Simulation summary

a free-standing (111) film of 5 cation layers cut from polar orthorhombic (Pca21) ZrO2, polar axis c, with 3 H2O taken up on each face per 46 Å² cell by r2SCAN+rVV10 (remark: not checked against measurements; includes the effect of the field from its faces' net charge) => excess stress per face along the cell's 7.17 Å edge (positive if tensile) -1.16 N/m, excess stress per face perpendicular to the cell's 7.17 Å edge (positive if tensile) -0.03 N/m, magnitude of the shear excess stress per face along the cell's 7.17 Å edge 0.48 N/m